HSE06+D3 run on C₁₄H₁₂N₂O₄ in P1̄, -1.6% biaxial strain in the (001) plane (remark: doubtful: the cell may not be fully relaxed) finished: electron band mass = 2.81 m0
GW (G0W0 from HSE06) run on Na3AlF6 in I4/mmm finished: calculated smallest direct gap = 10.26 eV
LDA run on Cr₂Cu₂SbS₆ in C2/m, spins up-up-down finished: density of states N(E) averaged over approximately EF ± 0.4 eV = 0.219 states/eV per atom, electron spin polarization in an energy window around EF = 5.08 %, largest atomic spin magnetic moment = 2.608 μ_B, ΔE relative to the FM-initialised state = 119.9 meV per Cr atom
PET-OMat-S (machine-learned potential) run on PbHgS₂ in P4/mmm (remark: without LO-TO splitting) finished: highest optical phonon frequency at Γ = 202 cm^-1
MACE-MPA-0 (machine-learned potential) run on Nb₁₇O₄₇ in P2/m finished: wavenumber of the lowest-lying optical phonon at the Brillouin zone centre (negative if imaginary) = -188.6 cm^-1
rSCAN run on MgZn3Se2Te2 in P3m1 finished: calculated smallest direct gap = 1.226 eV
r²SCAN+D3(BJ) run on ZrAs₂O₆F₂ in P3̄m1, -2.4% uniaxial strain along [0001] (remark: doubtful: it relaxed to a cell whose proportions differ from the given one's by over 8%) finished: volume = 14 Å³/atom
r²SCAN+rVV10 run on Rb₃TaTe₄ in I4̄3m, +3.6% biaxial strain in the (001) plane, other dimensions held finished: mh* (harmonic average over directions) = 0.949 m0
PBEsol run on quadruple perovskite Cs₄CdBi₂Cl₁₂ finished: electron band mass = 0.54 m0
PBEsol run on SrYAuS₃ in Cmcm finished: wavenumber of the lowest-lying optical phonon at the Brillouin zone centre (negative if imaginary) = 24.11 cm^-1
rVV10 run on PuRh₂Si₂ in I4/mmm (remark: not the ground state) finished: calculated band gap Eg = 0.0 eV
PET-OMat-S (machine-learned potential) run on InGa₄N₂As₃ in R3m finished: volume = 20 Å³/atom